{"formula": "MgI₂", "case": "2D slab", "xc": "revTPSS", "valence band maximum below the vacuum level [eV]": 6.6}
{"formula": "ordered W₀.₂₅Mo₀.₇₅N", "sg": "P3̄m1", "case": "neutral point defect v_{Mo} (site 2 of 2), 32-atom cell, from the pure elements", "xc": "MACE-MPA-0 (machine-learned potential)", "formation enthalpy [eV]": 0.7}
{"formula": "Cu₃PSe₄", "sg": "Pmn2₁", "case": "neutral point defect v_{Se} (site 3 of 3), 32-atom cell, from the pure elements", "xc": "r2SCAN", "formation enthalpy [eV]": 1.6}
{"formula": "Cd3Hg3Se2Te4", "sg": "P1", "case": "Au substituting for Hg (site 1 of 3), 1 in 6", "xc": "WC", "theoretical HOMO-LUMO gap [eV]": 0.000}
{"formula": "Ba₂TaSnO₆", "sg": "P4/mmm", "xc": "PBE", "DOS within ~0.4 eV of E_F [states/eV per atom]": 0.157}
{"formula": "NbWMo₂", "sg": "Cmm2", "case": "(010) surface plane, 9.1 Å film", "xc": "LDA", "DOS within ~0.2 eV of E_F [states/eV per atom]": 0.818}
{"formula": "Si₃C", "sg": "R3m", "case": "(112̄0) surface plane, 6.6 Å film", "xc": "r2SCAN", "surface formation energy [J/m²]": 1.1}
{"formula": "2H-SiC", "sg": "P63mc", "case": "(10-10) surface, 5.4 Å film, hydrogen-capped", "xc": "PBE", "valence band maximum below the vacuum level [eV]": 5.1}
{"formula": "Mg₂CdZnS₂O₂", "sg": "Pm", "xc": "r2SCAN", "theoretical energy gap [eV]": 1.9}
{"formula": "In₂GaAl₃P₆", "sg": "P31m", "xc": "PBE+D3(BJ)", "harmonic mean of the directional hole effective masses [m_0]": 0.297}
{"formula": "skippenite (Bi₂Se₂Te)", "case": "2D slab, 2 layers", "xc": "LDA", "harmonic mean of the directional hole effective masses [m_0]": 0.271}
{"formula": "Ga2SeS", "case": "sheet", "xc": "PBEsol", "valence band maximum below the vacuum level [eV]": 6.0}
{"formula": "GaAl2P3", "sg": "P3m1", "case": "(11-20) surface, 3.8 Å film", "xc": "LDA", "surface formation energy [J/m²]": 0.9}
{"formula": "ordered Ga₀.₅Al₀.₅N", "case": "(112̄0) surface slab, about 8 Å thick, with In for the outermost Ga", "xc": "r2SCAN", "theoretical minimum direct energy gap [eV]": 1.792}
{"formula": "Ta2NbGe6", "sg": "C222", "case": "(001) surface, 20.3 Å film", "xc": "SCAN", "remark": "doubtful: it includes the strain energy of another functional's geometry", "surface formation energy [J/m²]": 2.0}
{"formula": "ilmenite-type NaNbO₃", "sg": "R3̄", "case": "(101̄1) surface plane, 8.9 Å film", "xc": "PBE", "valence band maximum below the vacuum level [eV]": 6.4}
{"formula": "MnZnBr4", "sg": "P2/m", "xc": "LDA (VWN)", "theoretical energy gap [eV]": 1.1}
{"formula": "VPt3Se8", "sg": "P-3m1", "case": "sheet, 2 layers", "xc": "PBE+D3(BJ)", "cleaving energy [J/m²]": 0.7}
{"formula": "zinc-blende ZnSe", "sg": "F-43m", "case": "(110) surface, 12.2 Å film", "xc": "MACE-MPA-0+D3(BJ) (machine-learned potential)", "surface formation energy [J/m²]": 0.6, "observed": "surface energy = 0.6 J/m² ((110) face, fracture energy, fracture experiments)"}
{"formula": "Ge3Si7", "sg": "P1", "case": "neutral Ge vacancy (site 3 of 3), 30-atom cell, Ge-rich", "xc": "PBE", "remark": "doubtful", "formation enthalpy [eV]": 3.4}
{"formula": "ordered TiGe₀.₅Si₁.₅", "sg": "C2", "case": "(100) surface plane, 8.4 Å film", "xc": "PBEsol", "surface formation energy [J/m²]": 1.9}
{"formula": "HfZrTi₂O₈", "sg": "I4̄", "xc": "r2SCAN", "cell volume per atom [A^3/atom]": 11}
{"formula": "C14 YOs₂", "xc": "PBEsol", "DOS within ~0.4 eV of E_F [states/eV per atom]": 0.924}
{"formula": "PtSTe", "sg": "P3m1", "case": "point defect Sb_{S}, 25% Sb", "xc": "r2SCAN+rVV10", "DOS within ~0.4 eV of E_F [states/eV per atom]": 0.251}